{"formula": "Mo (molybdenum)", "sg": "Im3̄m", "case": "ordered alloy with arsenic at a site fraction x = 1/16 on the molybdenum sublattice, neutral Mo15As cell of symmetry Pm-3m", "xc": "r2SCAN meta-GGA", "remark": "good to about 1 Å³", "volume change per As atom (from the pure host) [Å³]": -1.6}